Formula; Space group; System; Functional; Remark; Result
RuPd2NiGe2(100); P42/nmc; 5.5 Å thick film; PBEsol; -; electronic density of states near the Fermi level (within about 0.2 eV) 0.749 states/eV per atom
Mg4LaCu; P-62m; Mg_{La}⁰ center, supercell size: 54 atoms, reference: pure elements; r²SCAN; -; energy of formation 1.27 eV
Ca2Bi2O7; Imma; Mo_{Bi} center (site 2 of 2), 1/8 substitution; PBEsol; -; ΔE_sub -4.72 eV
NiS2 (nickel disulphide); P21/c; freestanding sheet, number of layers: 2; r2SCAN+rVV10; -; CBM depth below vacuum 4.62 eV
ScNiP; Pnma; -; MACE-MPA-0 (machine-learned potential); -; mean atomic volume 14.0 Å3/atom
CaPtCuGa2(100); P4/nmm; 4.3 Å thick film; r²SCAN; -; E_vac − E_F 3.24 eV
SnP2; Pa-3; -; HSE06; doubtful: it includes the strain energy of another functional's geometry; ΔE_f 0.01 eV per atom
Sn3Ge2; Cm; Sb_{Ge} center (next to 3 Ge and 1 Sn), 1/12 substitution; HSE06; doubtful; ΔE_sub 0.27 eV
Zr8C5N3; R-3m; -; r²SCAN; -; electronic density of states near the Fermi level (within about 0.4 eV) 0.219 states/eV per atom
Mg4Au3Ga; P4/mmm; V_{Ga}⁰ center, supercell size: 32 atoms, reference: pure elements; rMS-RPBEl; doubtful: it includes the strain energy of another functional's geometry; energy of formation 0.15 eV
Pd4Ag5; I4/mmm; Cd_{Ag} center (next to 6 Ag and 6 Pd), 1/15 substitution; r²SCAN; doubtful; ΔE_sub -0.81 eV
Ti2Rh; I4/mmm; Lu substituting for Rh, 1 in 9; AM05; -; electronic density of states near the Fermi level (within about 0.4 eV) 0.939 states/eV per atom
Ba2HgAsSb; P21/m; -; PBEsol; -; mean atomic volume 35.3 Å3/atom
Y2Sc3In2N7; R3m; As substituting for N (site 3 of 7), 1 in 21; SevenNet-l3i5 (machine-learned potential); -; ΔE_sub 2.84 eV
Ti4Ta2C5(110); C2/m; 8.8 Å thick film; v2-sregTM; -; calculated VBM–CBM gap 0.00 eV
Zn25Fe2Se27; R3m; far pair; r²SCAN; -; shortest Fe–Fe distance 6.941 Å
Bi5SbS3Te6; -; neutral Bi-on-S antisite (site 2 of 3) in a sheet, 30-atom cell; HSE06; doubtful: a missing or small moment may come from starting with too little spin, or none; E_vac − E_F 5.54 eV
YAsO; Cm; Cl_{O} center, 1/10 substitution; TM; -; electronic density of states near the Fermi level (within about 0.4 eV) 0.153 states/eV per atom
HgZn7S4Te4; P3m1; V_{Zn}⁰ center (site 4 of 7), cell size N_atoms = 48; PBEsol+D3(BJ); doubtful; "total magnetic moment per cell 0.108 Bohr magnetons; highest spin magnetic moment among all atomic sites 0.014 Bohr magnetons"
TlCu3S2(110); C2/m; 10.9 Å thick film; r²SCAN; -; specific surface energy 0.33 J/m^2
AuCrTe2; R-3m; -; PBEsol; -; "electronic density of states near the Fermi level (within about 0.2 eV) 0.218 states/eV per atom; average v_F 3.241 10⁵ m/s; spin polarization near E_F 26.49 %; highest spin magnetic moment among all atomic sites 2.988 Bohr magnetons"
Cu2GeS2Te; Imm2; -; PET-OMat-S (machine-learned potential); -; mean atomic volume 21.3 Å3/atom
ZrTiSn(100); P4/nmm; 9.9 Å thick film; HSE12; -; calculated VBM–CBM gap 0.00 eV
YbOBr (ytterbium oxide bromide); P4/nmm; Cl_{Br} center, 1/8 substitution; r²SCAN; 4f levels left out; calculated energy separation between the highest filled and lowest empty states 4.770 eV